Calculated properties

- pristine ruthenium (0001) substrate, surface Ru atom (bonded to 9 Ru, and to Al of the adsorbate; level with the adsorbate-free surface's top heavy atom) beside the adsorbed product of the step AlMe3 → AlMe2* + Me*, coverage 0.99 per nm²: r2SCAN ΔSCF on r2SCAN+rVV10 geometries (remark: its lab check passed, but had no case like this; the product may have lower forms) core-level Ru 3d5/2 binding energy (from the Fermi level, calibrated to one measured line) 279.54 eV, core-level Ru 3d5/2 binding-energy shift (relative to the substrate's own line) -0.46 eV, initial-state part of the Ru 3d5/2 shift (relative to the substrate's own line) -0.43 eV, final-state (screening) part of the Ru 3d5/2 shift (relative to the substrate's own line) -0.03 eV
- bare RuAl(110), surface Ru atom (bonded to 6 Al and 4 Ru, and to N of the adsorbate; 0.1 Å above the adsorbate-free surface's top heavy atom) beside intact adsorbed pyridine, coverage 1.00 per nm²: PBEsol ΔSCF on r2SCAN+rVV10 geometries (remark: its lab check passed, but had no case like this; its calibration, in a metal, may not carry over) core-level Ru 3d5/2 binding energy (from the Fermi level, calibrated to one measured line) 278.90 eV